Calculated properties

With r2SCAN+rVV10, we obtain for RbMnTiSe3 (P21/m) a calculated direct band gap of 0.59 eV.
With HSE06 hybrid DFT, we obtain for triclinic C₄H₁₆B₅NO₁₁ (P1, No. 1) a calculated direct band gap of 7.26 eV and a calculated energy gap including spin-orbit interaction of 7.26 eV.